With GLLB-SC, we obtain for InAl5Sb6 (#157) (biaxial ε∥ = -2.4%, (10-10) plane) a hole effective mass (harmonic mean over directions) of 0.240 m0. Calculations on Ga3AlO6 (Cm) (+1.5% uniaxial strain along [001], other dimensions held) with DFT (PBE) yield a hole effective mass (harmonic mean over directions) of 3.382 m0, a strain energy per atom of 2.112 meV per atom and a longitudinal stress in uniaxial tension (+) or compression (−) of 4.633 GPa. Calculations on Cd2ZnSeTe2 (#44) with WC yield a hole effective mass (harmonic mean over directions) of 0.146 m0. Calculations on Si3GeN4SeO (P1) with DFT-LDA (remark: doubtful) yield a hole effective mass (harmonic mean over directions) of 1.544 m0. Calculations on WMoO6 (#35) with revTPSS (remark: doubtful) yield a hole effective mass (harmonic mean over directions) of 1.645 m0. Calculations on Pb2SSe (Amm2) with DFT-LDA yield a hole effective mass (harmonic mean over directions) of 0.163 m0. Calculations on phosphorus triiodide (PI3) (#148) (at p = 8 GPa) with DFT-LDA yield a hole effective mass (harmonic mean over directions) of 0.438 m0. Calculations on Mg3Zn2O5 (R-3m) with DFT (PBE) yield a hole effective mass (harmonic mean over directions) of 1.191 m0, a Hill shear modulus of 85.59 GPa, a VRH Young's modulus of 216.9 GPa, a C11 of 291.2 GPa and a C12 of 92.83 GPa. With DFT (PBE), we obtain for NaLaZr2O6 (I-42m) (+3% biaxial strain in the (001) plane, other dimensions held) a hole effective mass (harmonic mean over directions) of 1.415 m0, a strain energy per atom of 22.68 meV per atom and a mean in-plane normal stress in the tension-positive convention of 8.550 GPa. With r2SCAN meta-GGA, we obtain for PbSi9 (#82) (shear strain of +5.4% between the [110] and [001] directions) (remark: doubtful: the gap is so narrow that the bands may be inverted) a hole effective mass (harmonic mean over directions) of 0.219 m0. Calculations on aluminum niobate (AlNbO4) (#115) (constrained to the ScNbO4 lattice) with vdW-DF2 yield a hole effective mass (harmonic mean over directions) of 1.096 m0. Calculations on Rb2PdF6 (#225) with DFT-LDA (remark: doubtful) yield a hole effective mass (harmonic mean over directions) of 5.668 m0. Calculations on tin dioxide (SnO2) (#15) with DFT (PBE) (remark: doubtful) yield a hole effective mass (harmonic mean over directions) of 1.535 m0. With DFT (PBEsol), we obtain for Sr4ZrTi3O12 (#47) (at p = 2 GPa) a hole effective mass (harmonic mean over directions) of 1.249 m0. With r2SCAN meta-GGA, we obtain for Ga3Al3As2Sb4 (Cm) (-2.4% biaxial strain in the (100) plane) a hole effective mass (harmonic mean over directions) of 0.204 m0, a strain energy per atom of 13.32 meV per atom and a mean in-plane normal stress in the tension-positive convention of -3.365 GPa. With RPBE, we obtain for GeSi2N4 (#6) (under biaxial strain of -3% in the (100) plane, other dimensions fixed) a hole effective mass (harmonic mean over directions) of 1.363 m0. Calculations on tungsten sulfoselenide (WSeS) (#187) (biaxial ε∥ = -1.2%, (0001) plane) with DFT-LDA yield a hole effective mass (harmonic mean over directions) of 0.864 m0. With rev-vdW-DF2, we obtain for Sn3CdS4 (#12) (remark: doubtful: the gap is so narrow that the bands may be inverted) a hole effective mass (harmonic mean over directions) of 0.243 m0. With DFT (PBE), we obtain for Pb3ZrTi2O9 (#99) (biaxial ε∥ = +2%, (001) plane) a hole effective mass (harmonic mean over directions) of 0.542 m0. Calculations on SnGeSeTe (#26) (biaxial ε∥ = +2%, (100) plane) with r²SCAN+rVV10 yield a hole effective mass (harmonic mean over directions) of 0.339 m0, a strain energy per atom of 2.535 meV per atom and a mean in-plane normal stress in the tension-positive convention of 0.769 GPa. With mBJ, we obtain for YLaAl2O6 (#164) a hole effective mass (harmonic mean over directions) of 2.391 m0. With DFT-LDA, we obtain for WMoTe4 (#187) (remark: doubtful) a hole effective mass (harmonic mean over directions) of 0.546 m0. With mBJ, we obtain for rutile HfO2 (P42/mnm) a hole effective mass (harmonic mean over directions) of 2.342 m0. With r2SCAN meta-GGA, we obtain for Sr2TiSnO6 (I4/m) (+3% uniaxial strain along [001]) (remark: doubtful) a hole effective mass (harmonic mean over directions) of 1.605 m0.